Simulation summary

According to LAK on r2SCAN geometries, an O atom (bonded to 3 Ga; 3.52 Å from the defect) at an O vacancy (charge 0; the missing O was bonded to 1 In, 2 Ga and 1 Zn; nearest metals Ga at 1.6 Å, In at 1.7 Å, Ga at 2.1 Å, Zn at 2.5 Å and Zn at 3.6 Å) in amorphous In-Ga-Zn oxide (In:Ga:Zn = 1:2:1) (remark: such values missed their lab check; a learned potential made the glass) has a C_Q(¹⁷O) of 5.29 MHz. According to harmonic transition-state theory on RPBE//rev-vdW-DF2, the reaction Al(C2H5)F2* → Al(C2H5)F* + F* on Al-terminated RuAl(100) has a log10 k_fwd (s⁻¹) at 200 °C of 3.3, a log10 k_fwd (s⁻¹) at 300 °C of 5.1, a log10 k_fwd (s⁻¹) at 400 °C of 6.3, a log10 of the reverse rate constant in s⁻¹ at 300 °C, per site at unit coverages of 10.0 and a common logarithm of the reaction probability per molecule striking the surface from the gas at 300 °C of 0.0. At the r2SCAN+rVV10//rev-vdW-DF2 level, the reaction TiF4* + Al* → TiF3* + AlF* on Al-terminated γ-TiAl(110) (remark: this method puts whole depositions too far uphill; the energy of spin polarization is rev-vdW-DF2's; the slab's lower magnetic state isn't used) shows a ΔE of reaction with adsorbates at infinite separation of 0.05 eV. According to r²SCAN, N-doped amorphous In-Zn-O (one N_O, In:Zn = 2:1) (at an O site originally bonded to Zn at 2.09 Å, In at 2.15 Å, In at 2.17 Å, In at 2.21 Å) (remark: a learned potential made the glass; not checked against measurements, and a related check on crystals missed; the RPA puts such levels lower in energy; one site in one model; in a larger cell the conduction band may take its electrons) has a (1+/1-) charge transition level below the CBM of 0.07 eV. According to ωB97M-V//ωB97X-D3(BJ), gaseous In(CF3)2 (name: bis(trifluoromethyl)indium) has a contribution of indium 5s atomic orbitals to the molecular orbital holding the excess electron in the relaxed anion of 37 %, a contribution of indium 5p atomic orbitals to the molecular orbital holding the excess electron in the relaxed anion of 32 %, a contribution of carbon 2p atomic orbitals to the molecular orbital holding the excess electron in the relaxed anion of 10 %, a contribution of fluorine 2p atomic orbitals to the molecular orbital holding the excess electron in the relaxed anion of 8 %, a contribution of carbon 2s atomic orbitals to the molecular orbital holding the excess electron in the relaxed anion of 8 % and a fraction of the excess-electron orbital not spanned by the occupied free-atom shells at the anion equilibrium geometry of 5 %. At the PBE0-D3(BJ)//ωB97X-D3(BJ) level, the gas-phase ion-pair formation e⁻ + Mo(CO)2(PH3) → Mo(CO)(PH3)⁻ (rearranged) + CO⁺ + e⁻ (remark: not checked against measurements) shows a thermochemical threshold at 0 K of 14.51 eV. At the DD-PBE0 level, a-InGaZnO (In:Ga:Zn = 3:1:1) with one O atom replaced by N (at an O site originally bonded to In at 2.10 Å, In at 2.18 Å, In at 2.23 Å, In at 2.40 Å) (remark: a learned potential made the glass; not checked against measurements, and a related check on crystals missed; a single hole may be bound too weakly; one site in one model) shows an effective correlation energy U of 0.19 eV. According to scalar-relativistic PBE0, a neutral Cu atom interacting with a neutral Ta atom in vacuum (lowest electronic state found, classical scattering by the repulsive part of the potential, by centre-of-mass energy) (remark: not checked against measurements) has a momentum-transport cross section for collisions at 100 eV of 4.12 Å², a momentum-transport cross section for collisions at 300 eV of 2.69 Å², a momentum-transport cross section for collisions at 1000 eV of 1.57 Å² and a momentum-transport cross section for collisions at 3000 eV of 0.888 Å².